Formula  Symmetry  Method  Remark  Static dielectric constant
ScNiAs  #216  DFT (PBEsol)  doubtful  20.8